DFT results

stibnite Sb₂S₃, uniaxial [001] strain of -1%; HSE06+D3; longest Sb bond length in the first coordination shell 2.827 Å; mean transverse strain ε_trans 0.252 %
AlGa₂P₂Sb [Cm], (100) plane strained biaxially by +2%; r2SCAN meta-GGA; longest Sb bond length in the first coordination shell 2.667 Å
LaY₃Sb₂Se₂ [Pm], (100) plane strained biaxially by -1%; r2SCAN meta-GGA; longest Sb bond length in the first coordination shell 3.139 Å; relative change in the (100) interplanar spacing 1.017 %
In2AlGaP2Sb2 [Cm], -0.8% biaxial strain in the (010) plane; HSE06 hybrid DFT; longest Sb bond length in the first coordination shell 2.815 Å; relative change in the (010) interplanar spacing 0.498 %
Rb₄Li₂BiSb [Amm2]; HSE06 hybrid DFT; longest Sb bond length in the first coordination shell 2.683 Å
ordered AlP₀.₆₂₅Sb₀.₃₇₅ [Pm], (010) plane strained biaxially by +2.25%; HSE06 hybrid DFT; longest Sb bond length in the first coordination shell 2.709 Å; relative change in the (010) interplanar spacing -1.248 %
Co₂SbAsS₂ [P2₁], uniaxial [001] strain of +1%; HSE06 hybrid DFT; longest Sb bond length in the first coordination shell 2.483 Å; mean transverse strain ε_trans -0.114 %
PdSb2 [Pnnm], -2.4% uniaxial strain along [010]; r2SCAN meta-GGA; longest Sb bond length in the first coordination shell 2.861 Å; mean transverse strain ε_trans 0.718 %
ordered ZnGeP₁.₅Sb₀.₅ [C2], uniaxial [010] strain of -2.4%; HSE06 hybrid DFT; longest Sb bond length in the first coordination shell 2.592 Å; mean transverse strain ε_trans 0.755 %
InSb2Te [P-1], -1% biaxial strain in the (010) plane; DFT (PBEsol); longest Sb bond length in the first coordination shell 3.268 Å; relative change in the (010) interplanar spacing 0.363 %
ordered In₀.₈Ga₀.₂P₀.₈Sb₀.₂ [Imm2], at 1.5 GPa; HSE06 hybrid DFT; longest Sb bond length in the first coordination shell 2.736 Å; relative volume change -2.159 %
InAl3P3Sb [Pmm2], -3% biaxial strain in the (001) plane; HSE06 hybrid DFT; longest Sb bond length in the first coordination shell 2.586 Å; relative change in the (001) interplanar spacing 2.940 %